Task: estimate the harmonic transition-state theory on optB88-vdW//rev-vdW-DF2 result for the elementary step CH₃OH* → CH₃* + OH* on Mo(321) at an Br precoverage of 6.3 nm⁻² (slab area 1.11 × 10⁻¹⁴ cm² per cell) (remark: the same calculation in rev-vdW-DF2 missed its lab check on clean surfaces' barriers; a structure isn't fully relaxed; the layer rearranges into a higher form than its reference, and a lower one may exist; a lower path, on which other bonds change too, may exist).
Answer: 200 °C forward rate constant, log10(k/s⁻¹) 5.8, 300 °C forward rate constant, log10(k/s⁻¹) 7.5, 400 °C forward rate constant, log10(k/s⁻¹) 8.7 and log10 of the backward rate constant in site⁻¹ s⁻¹ at 300 °C and unit coverages -5.4

Q: What does harmonic transition-state theory on r2SCAN+rVV10//rev-vdW-DF2 give for the reaction Al(dmap)I2* → AlI2* + dmap* on Al/Cu-terminated θ-CuAl2(101) (dmap: 1-dimethylamino-2-propoxide) (remark: the same calculation in rev-vdW-DF2 missed its lab check on barriers; an earlier saddle may be higher)?
A: The 200 °C forward rate constant, log10(k/s⁻¹) is 2.2, the 300 °C forward rate constant, log10(k/s⁻¹) is 4.2, the 400 °C forward rate constant, log10(k/s⁻¹) is 5.6, the log10 of the backward rate constant in site⁻¹ s⁻¹ at 300 °C and unit coverages is 5.5 and the log₁₀ of the surface reaction probability per collision from the gas phase at 300 °C is -0.2.

Task: estimate the harmonic transition-state theory on RPBE//rev-vdW-DF2 result for bond scission in HCOOH* to give HCO* and OH* on Ru(0001) with a pre-existing CH₂CHCH₂ adlayer of density 2.9 nm⁻² (slab area 1.02 × 10⁻¹⁴ cm² per cell).
Answer: 200 °C forward rate constant, log10(k/s⁻¹) 7.7, 300 °C forward rate constant, log10(k/s⁻¹) 8.5 and 400 °C forward rate constant, log10(k/s⁻¹) 9.1

Q: What does harmonic transition-state theory on rev-vdW-DF2 give for the surface reaction CH₃CCHC(CH₃)O_ads → CH₃CCHCCH₃_ads + O_ads on CoSi₂(110), Co/Si termination (remark: this method missed its lab check on barriers)?
A: The 200 °C forward rate constant, log10(k/s⁻¹) is 6.8, the 300 °C forward rate constant, log10(k/s⁻¹) is 7.8, the 400 °C forward rate constant, log10(k/s⁻¹) is 8.6 and the log10 of the backward rate constant in site⁻¹ s⁻¹ at 300 °C and unit coverages is -6.0.

Task: estimate the harmonic transition-state theory on RPBE//rev-vdW-DF2 result for the elementary step N₂H₄* → NH₂NH* + H* on CH₂CHCH₂-covered Ir(211) with 1.8 preadsorbed CH₂CHCH₂ per nm² (slab area 1.09 × 10⁻¹⁴ cm² per cell).
Answer: 200 °C forward rate constant, log10(k/s⁻¹) 8.2, 300 °C forward rate constant, log10(k/s⁻¹) 9.0, 400 °C forward rate constant, log10(k/s⁻¹) 9.6 and log10 of the backward rate constant in site⁻¹ s⁻¹ at 300 °C and unit coverages 1.7

Task: estimate the harmonic transition-state theory on r2SCAN+rVV10//rev-vdW-DF2 result for bromine loss from adsorbed MoO₂Br (MoO₂Br* → MoO₂* + Br*) on the Mo/Si-terminated (110) slab of tetragonal MoSi₂ (remark: the same calculation in rev-vdW-DF2 missed its lab check on barriers; no saddle, and the path may rise further).
Answer: 200 °C forward rate constant, log10(k/s⁻¹) 10.3, 300 °C forward rate constant, log10(k/s⁻¹) 10.6, 400 °C forward rate constant, log10(k/s⁻¹) 10.8 and log10 of the backward rate constant in site⁻¹ s⁻¹ at 300 °C and unit coverages 10.9

Task: estimate the harmonic transition-state theory on rev-vdW-DF2 result for the elementary step MoO₂Br₂* + SiI₃* → MoO₂Br* + SiBrI₃* on Si-terminated Mo₅Si₃(110) (remark: this method missed its lab check on barriers; close to its periodic image, so may depend on the cell's size; the barrier may be far too high, as the top wasn't joined to the reactant; no saddle, as the path falls straight to the products).
Answer: 200 °C forward rate constant per site at unit coverages, log10(k/s⁻¹) 7.1, 300 °C forward rate constant per site at unit coverages, log10(k/s⁻¹) 8.2, 400 °C forward rate constant per site at unit coverages, log10(k/s⁻¹) 9.0 and log10 of the backward rate constant in site⁻¹ s⁻¹ at 300 °C and unit coverages 5.1

Task: estimate the harmonic transition-state theory on r2SCAN+rVV10//rev-vdW-DF2 result for bond scission in Al(CH₃)₂Cl* to give Al(CH₃)Cl* and CH₃* on Al-terminated Al₃Ta(110) with a pre-existing Br adlayer of 7.2 atoms per nm² (slab area 1.4 × 10⁻¹⁴ cm² per cell) (remark: the same calculation in rev-vdW-DF2 missed its lab check on clean surfaces' barriers; the surface itself rearranges; the layer rearranges into a lower form than its reference; the barrier may be far too high, as the path may not begin at the reactant's lowest pose; counts from the reactant's rearranged layer; the top may be too high, as its layer is in a higher form than the reactant's; may include a further rebuilding of the surface; may be too fast, as any rise to the separated fragments isn't counted).
Answer: 200 °C forward rate constant, log10(k/s⁻¹) -1.7, 300 °C forward rate constant, log10(k/s⁻¹) 0.7 and 400 °C forward rate constant, log10(k/s⁻¹) 2.4

Q: What does harmonic transition-state theory on RPBE//rev-vdW-DF2 give for the elementary step AlCl₃* → AlCl₂* + Cl* on CoAl(110) (Al/Co termination, Co precoverage 17.6 nm⁻²) (slab area 0.91 × 10⁻¹⁴ cm² per cell) (remark: may include the slab's own magnetism; an adsorbed state may be short-lived; it may split as it lands; no saddle was found on the path; may be too fast, as any rise to the separated fragments isn't counted; further bonds break past the saddle)?
A: The 200 °C forward rate constant, log10(k/s⁻¹) is 10.2, the 300 °C forward rate constant, log10(k/s⁻¹) is 10.8 and the 400 °C forward rate constant, log10(k/s⁻¹) is 11.3.

Task: estimate the harmonic transition-state theory on rev-vdW-DF2 result for the surface reaction Ru(C₂H₄)Cl(CO)₃_ads → RuCl(CO)₃_ads + C₂H₄_ads at the Al/Ru-terminated (110) surface of RuAl (remark: this method missed its lab check on barriers; a ligand is bound by another atom than usual; no saddle was found on the path).
Answer: 200 °C forward rate constant, log10(k/s⁻¹) 5.4, 300 °C forward rate constant, log10(k/s⁻¹) 7.5 and 400 °C forward rate constant, log10(k/s⁻¹) 9.0

Q: What does harmonic transition-state theory on optB88-vdW//rev-vdW-DF2 give for TaI₅* dissociation into TaI₄* and I* on Si-terminated TaSi₂(10-12) with 7.9 preadsorbed Cl atoms per nm² (slab area 1.53 × 10⁻¹⁴ cm² per cell) (remark: the same calculation in rev-vdW-DF2 missed its lab check on clean surfaces' barriers; the surface itself rearranges; the layer rearranges into a lower form than its reference; an adsorbed state may be short-lived; counts from the reactant's rearranged layer; the top may be too high, as its layer is in a higher form than the reactant's; may include a further rebuilding of the surface; only an estimate, as no saddle converged; may be too fast, as any rise to the separated fragments isn't counted)?
A: The 200 °C forward rate constant, log10(k/s⁻¹) is 3.7, the 300 °C forward rate constant, log10(k/s⁻¹) is 5.2 and the 400 °C forward rate constant, log10(k/s⁻¹) is 6.3.

Task: estimate the harmonic transition-state theory on rev-vdW-DF2 result for dissociation of adsorbed Al(acac)(CH₃)₂ into adsorbed Al(acac)(CH₃) and CH₃ on Rh(100) (acac: acetylacetonate) (remark: this method missed its lab check on barriers).
Answer: 200 °C forward rate constant, log10(k/s⁻¹) 11.7, 300 °C forward rate constant, log10(k/s⁻¹) 11.8, 400 °C forward rate constant, log10(k/s⁻¹) 11.9, log10 of the backward rate constant in site⁻¹ s⁻¹ at 300 °C and unit coverages 5.5 and log₁₀ of the surface reaction probability per collision from the gas phase at 300 °C 0.0

Q: What does harmonic transition-state theory on RPBE//rev-vdW-DF2 give for the reaction Ti(CH3NCH2)(N(CH3)2)Cl2* → Ti(N(CH3)2)Cl2* + CH3NCH2* on Si/Ti-terminated Ti5Si3(0001) (remark: the program warned about an electronic state)?
A: The 200 °C forward rate constant, log10(k/s⁻¹) is 12.1, the 300 °C forward rate constant, log10(k/s⁻¹) is 12.2, the 400 °C forward rate constant, log10(k/s⁻¹) is 12.3 and the log10 of the backward rate constant in site⁻¹ s⁻¹ at 300 °C and unit coverages is 3.1.

Q: What does harmonic transition-state theory on optB88-vdW//rev-vdW-DF2 give for the reaction IrCl(CO)3* → Ir(CO)3* + Cl* on Si-terminated IrSi(011) (axes b < a < c) precovered with 19.1 Ir per nm² (1.57 nm² cell) (remark: the same calculation in rev-vdW-DF2 missed its lab check on clean surfaces' barriers; an adsorbed state may be short-lived; it may split as it lands; may be too fast, as any rise to the separated fragments isn't counted)?
A: The 200 °C forward rate constant, log10(k/s⁻¹) is 10.0, the 300 °C forward rate constant, log10(k/s⁻¹) is 10.3 and the 400 °C forward rate constant, log10(k/s⁻¹) is 10.5.

Task: estimate the harmonic transition-state theory on optB88-vdW//rev-vdW-DF2 result for the dissociation of adsorbed SiFN(CH₃)₂ into adsorbed N(CH₃)₂ and SiF on Si-terminated ZrSi₂(021) (lattice parameters c < a < b) (remark: the same calculation in rev-vdW-DF2 missed its lab check on barriers).
Answer: 200 °C forward rate constant, log10(k/s⁻¹) 6.8, 300 °C forward rate constant, log10(k/s⁻¹) 7.9, 400 °C forward rate constant, log10(k/s⁻¹) 8.6 and log10 of the backward rate constant in site⁻¹ s⁻¹ at 300 °C and unit coverages 2.9

Task: estimate the harmonic transition-state theory on r2SCAN+rVV10//rev-vdW-DF2 result for Al(CH₃)ClI* → AlClI* + CH₃* on the Al/Cu-terminated η2-CuAl(001) surface, indexed with b < c < a (remark: the same calculation in rev-vdW-DF2 missed its lab check on barriers; no saddle was found on the path).
Answer: 200 °C forward rate constant, log10(k/s⁻¹) 6.8, 300 °C forward rate constant, log10(k/s⁻¹) 8.1, 400 °C forward rate constant, log10(k/s⁻¹) 9.0, log10 of the backward rate constant in site⁻¹ s⁻¹ at 300 °C and unit coverages 10.6 and log₁₀ of the surface reaction probability per collision from the gas phase at 300 °C 0.0